With r2SCAN, we obtain for Sr3Rh2Pd2As4 in P-3m1, no. 164 an electronic DOS at the Fermi energy of 0.44 per eV per atom.
With r2SCAN, we obtain for Sc3InN2 in P63/mmc, no. 194 an electronic DOS at the Fermi energy of 0.34 per eV per atom.
Calculations on Ag2InF6 in P21/c, no. 14 with r2SCAN yield an electronic DOS at the Fermi energy of 0.21 per eV per atom.
Calculations on Y3Rh8Cu in R3m, no. 160 with r2SCAN yield an electronic DOS at the Fermi energy of 0.65 per eV per atom.